Calculated properties

CaPd4P2 [P42/mnm] by r²SCAN -> bulk resistivity times mean free path along the axis where the product is largest 17.4 ×10⁻¹⁶ Ω m²
monoclinic ZnNiMnTe₃ [P2₁/m, no. 11] by r2SCAN+rVV10 -> modulus of the Ni atomic spin moment with SO coupling 0.48 μB, modulus of the Mn atomic spin moment with SO coupling 4.05 μB, total spin magnetization with SOC 3.46 μB per formula unit
tetragonal Pd₄CuAl₃ [P4/mmm, no. 123] by r²SCAN -> volume-normalised absorption cross-section of a small spherical particle in water over 400–700 nm 33 μm²/μm³, volume-normalised absorption cross-section of a small spherical particle in water over 700–1350 nm 4.0 μm²/μm³
tetragonal BaLaCuRuO₆ [I4̄, no. 82] by r²SCAN -> average copper spin moment with its induced spin polarisation included 0.79 μB, average ruthenium spin moment with its induced spin polarisation included 2.75 μB
cubic MgHfPdAu [F4̄3m, no. 216] by r²SCAN -> average net Bader charge per Mg atom 1.59 e, average net Bader charge per Hf atom 1.76 e, average net Bader charge per Pd atom -1.48 e, average net Bader charge per Au atom -1.87 e
C5H3Ag2N3O5 [P21/c] by r2SCAN+rVV10 -> energy above hull (E_hull) 451 meV per atom, E_coh per atom 4.73 eV/atom, mass density 3.48 g/cc
rhombohedral Ni₃Cu [R3̄m, no. 166] by r²SCAN -> N_3d(EF) of Ni in states/(eV·Ni atom) 1.17, N_3d(EF) of Cu in states/(eV·Cu atom) 0.17
monoclinic CuRhAsO₆ [Cc, no. 9] by r2SCAN+U -> EFG Vzz (Cu) -21.5 ×10²¹ V/m², copper electric field gradient (EFG) asymmetry parameter 0.21, magnitude of the Cu quadrupole coupling constant 115 MHz, Cu NQR frequency ν_NQR (highest line) 57.7 MHz, EFG Vzz (Rh) 7.01 ×10²¹ V/m², rhodium electric field gradient (EFG) asymmetry parameter 0.21
Ti4FeCu [P4/mmm] by r²SCAN -> interband ε2 averaged over 800–2500 nm 38
monoclinic MnTa₂Te₄ [C2/m, no. 12] by r²SCAN -> nearest-neighbour Mn–Te distance 2.76 angstrom, nearest-neighbour Ta–Te distance 2.77 angstrom
rhombohedral KNa₂TlCl₆ [R3, no. 146] by r2SCAN+rVV10 -> energy above hull (E_hull) 25 meV per atom, E_coh per atom 3.03 eV/atom, mass density 3.09 g/cc, SOC-corrected formation energy -1.682 eV/atom
GaSb3(PO4)6 [R3] by r²SCAN -> energy separation between the two highest valence bands 0.00 eV
tetragonal ThOsSi₃ [I4mm, no. 107] by r²SCAN -> L* value 78, CIELAB red-green coordinate a* 1, yellowness (b*) 2, C* value in CIELAB color space 2
BaRh3Si2 [Imma] by r²SCAN -> real relative permittivity (n² − k²) at 633 nm 3.5, imaginary permittivity ε″ at 633 nm 17
tetragonal Hf₂NiIr₃Si₄ [P4̄m2, no. 115] by r²SCAN -> Hf 5d orbital occupancy per atom 3.0, centroid of the occupied Hf 5d PDOS (EF = 0) -2.84 eV, Ni 3d orbital occupancy per atom 8.8, centroid of the occupied Ni 3d PDOS (EF = 0) -2.66 eV, Ir 5d orbital occupancy per atom 8.1, centroid of the occupied Ir 5d PDOS (EF = 0) -3.79 eV
orthorhombic Ba₂SrTi₃O₉ [Cmm2, no. 35] by r²SCAN -> magnitude of the Sr quadrupole coupling constant 7.68 MHz, Sr NQR frequency ν_NQR (highest line) 1.23 MHz